First-principles data

- GaP, O-S pair (O_P–S_P), charge +1, spin 1/2, about Cs symmetry, nucleus: P with 4 Ga at 2.35 to 2.37 Å, 2.37 Å from the atom with the most spin, mean of 2 alike: DD-PBE0 on HSE06 geometries (remark: this charge is never the stable one; the isotropic part lacks core polarization) isotropic ³¹P hyperfine coupling a 118 MHz, axial ³¹P hyperfine coupling b (A∥ = a + 2b) 25.7 MHz